DFT results

DFT-r2SCAN gives 7 atomic layers of N-terminated rocksalt TiN(111) between MnP-type PtSi(010) leads (written from the bottom layer up, lattice-matched with 3:13:3 surface cells, strains up to 2.8%, close-packed rows misoriented by 1° at the lower interface and 1° at the upper) (remark: an idealized interface; a lower structure may exist) a net Bader charge per area of the lower PtSi of 7.4 e/nm², a net Bader charge per area of the TiN of -15.6 e/nm² and a net Bader charge per area of the upper PtSi of 8.1 e/nm².